{"formula": "orthorhombic Ti₂BiRbO₆", "sg": "Imm2", "xc": "LDA", "total magnetic moment per atom [μ_B/atom]": 0.00}